Calculated properties

Task: estimate the PBEsol+DMFT result for Pt substituting for Pd in MgPdNiO4 (Imma) (1 in 4).
Answer: largest lasting moment of a d shell in the paramagnet 1.859 μB and largest instantaneous moment of a d shell 1.897 μB

Q: What does PET-OMat-S (machine-learned potential) give for cobalt incorporated on the palladium sublattice in Ba4PdP2 (I-42d) (sublattice concentration 1/4)?
A: The substitution energy is 2.91 eV.

Task: estimate the rVV10 result for RuCo4Ni2 (I4mm).
Answer: net moment 0.93 μB per atom

Q: What does DFT-PBEsol give for Cr3Co (Cmcm) (remark: doubtful; without LO-TO splitting)?
A: The top optical phonon is 331 cm⁻¹.

Task: estimate the SevenNet-0 (machine-learned potential) result for a neutral vacancy on the carbon sublattice (site 3 of 3) in ordered Zr0.4Ti0.6C (R-3m) (vs. pure elements, 40 atoms/cell).
Answer: defect formation energy 0.74 eV

Q: What does r²SCAN+D3(BJ) give for Mg2BiPO6 (Cmcm)?
A: The calculated widest gap near the Fermi level is 4.329 eV and the calculated gap between filled and empty levels is 4.329 eV.

Task: estimate the DFT-r2SCAN result for a neutral In vacancy (next to 4 In and 8 Sc) in Sc2In3 (P4/m) (30-atom cell).
Answer: density of states within about 0.4 eV of the Fermi level 0.699 states/eV per atom

Q: What does DFT-PBEsol give for Na substituting for Mo (6-fold site) in beta′-MoO3 (P21/c) (1 in 8) (remark: doubtful)?
A: The net spin moment of the cell is 1 μB and the largest spin moment on one atom is 1.058 μB.

Task: estimate the DFT-r2SCAN result for zirconium incorporated on the lanthanum sublattice in orthorhombic lanthanum iron oxide (Pnma) (sublattice concentration 1/8).
Answer: density of states within about 0.4 eV of the Fermi level 0.228 states/eV per atom, spin polarisation near the Fermi level -88.62 %, net spin moment of the cell 39 μB and largest spin moment on one atom 4.015 μB

Task: estimate the DFT (LDA) result for cadmium incorporated on the silicon sublattice (site 3 of 3) in 6H-carborundum (P63mc) (sublattice concentration 1/24) (remark: doubtful: the moment doesn't fit the electron count, so bands are partly filled on this k-mesh).
Answer: net spin moment of the cell 0.624 μB and largest spin moment on one atom 0.073 μB

Q: What does EAM (force field) give for the (001) surface of Fe3Ni8 (C2/m) (8.6 Å film)?
A: The surface energy is 2.00 J/m².

Q: What does DFT-r2SCAN give for lithium incorporated on the zinc sublattice in Cu3Zn (I4/mmm) (sublattice concentration 1/9)?
A: The lattice constant a is 3.625 Å, the lattice constant c is 7.228 Å, the mean distance from the doped site to its 12 nearest neighbours is 2.560 Å and the change in volume per atom is -0.304 %.

Task: estimate the mBEEF result for platinum incorporated on the rhodium sublattice in Y3RhZn2 (P4/mmm) (sublattice concentration 1/4).
Answer: density of states within about 0.4 eV of the Fermi level 0.637 states/eV per atom

Task: estimate the DFT-HSE06 result for the Pd2NiTe6 (10-10) surface (P-31m) (17.9 Å slab).
Answer: density of states within about 0.2 eV of the Fermi level 0.374 states/eV per atom

Q: What does optB88-vdW give for Cu3Au-type TiPt3?
A: The density of states within about 0.4 eV of the Fermi level is 0.831 states/eV per atom.

Task: estimate the PBEsol+DMFT result for the ErMn2Si2 (100) surface (I4/mmm) (7.7 Å slab).
Answer: largest lasting moment of a d shell in the paramagnet 2.852 μB and largest instantaneous moment of a d shell 3.147 μB